Computed values

Compound & System & Theory & Surface distortion energy [eV] & Molecular deformation energy on adsorption [eV] & Interaction energy (E_int) of the distorted fragments, adsorbate and surface [eV] & Nonlocal vdW term of the adsorption energy [eV] \\
\hline
GaEt3 adsorbed on α-cristobalite SiO2(101) with 4.9 Si-CH3 per nm² & intact molecule, surface coverage 0.61 nm^-2 & r2SCAN+rVV10 & 0.02 & 0.02 & -0.61 & -0.38 \\